Computed values

r2SCAN+rVV10 gives Ni_3 on hydroxylated monoclinic HfO2(-111) (2.3 terminal, 2.3 bridging OH per nm²) (lowest-energy non-flat-lying structure) a smallest Ni-Ni separation within the cluster of 2.17 Å, a shortest distance to a surface O atom of 1.87 Å, a sum of the Bader charges of the cluster atoms of 0.16 e, a μ_spin(cluster), Hirshfeld of 2.1 μB and an adhesion energy from a single-point free-cluster reference at the supported geometry (positive if bound) of 4.05 eV.